Computed values

We ran ωB97X-D3(BJ) on gaseous AlMe2(NH3)⁺ (singlet, cation of: amminedimethylaluminium) and found that its Al–C distance (center to ligand) is 1.916 Å, its distance between the aluminum and nitrogen atoms is 2.014 Å, its angle C-Al-C is 143 deg and its carbon–aluminum–nitrogen angle is 108 deg.